Simulation summary

- BaSr3Mg2Sb2As2 (Cm): MS1 heat of formation -1.05 eV per atom
- Hf2IrRh (Fm-3m): GGA-PBEsol heat of formation -0.86 eV per atom
- PbGe9 (I-4m2): optPBE-vdW heat of formation 0.08 eV per atom
- LaAgIn2 (R3m): HSE heat of formation -0.40 eV per atom
- Nb4ZrS9Te (P3m1): HSE06+D3(BJ) heat of formation -1.24 eV per atom
- Tl2SiCl6 (Fm-3m): r²SCAN heat of formation -1.26 eV per atom
- TiAg3Te4 (P-43m): GGA-PBEsol heat of formation -0.23 eV per atom
- Hf4RuAlC2 (P-6m2): PET-OMat-S (machine-learned potential) heat of formation -0.65 eV per atom
- Zn5InTe (P4/mmm): GGA-PBEsol heat of formation 0.11 eV per atom
- RuAuBi2O6 (R3): WC (remark: doubtful: it includes the strain energy of another functional's geometry) heat of formation -0.85 eV per atom
- Li2SnPbBr6 (Pm): r2SCAN+rVV10 heat of formation -1.41 eV per atom
- MgSnSe3 (R-3): PBEsol+SOC heat of formation -0.65 eV per atom
- ZrRhPdAl (F-43m): DFT-LDA heat of formation -0.87 eV per atom
- V5Ge (Cmmm): MACE-MPA-0 (machine-learned potential) heat of formation -0.18 eV per atom
- Mg3Mn2HgTe6 (P3m1): GGA-PBEsol (remark: not the ground state) heat of formation -0.39 eV per atom
- Al5As4Sb (R3m): GGA-PBEsol heat of formation -0.35 eV per atom